DFT results

We ran DFT (PBEsol) on Mn diffusion along the [1-210] symmetric tilt boundary with a (10-12) boundary plane in hcp Ru (remark: the same calculation in r2SCAN missed its lab check) and found that its E_m(Mn_Ru–V_Ru) along [1-210] is 2.72 eV, its E_m(Mn_Ru–V_Ru) along [10-1-1] is 2.93 eV and its activation energy for migration of the Mn interstitial or interstitialcy along [1-210] is 0.67 eV.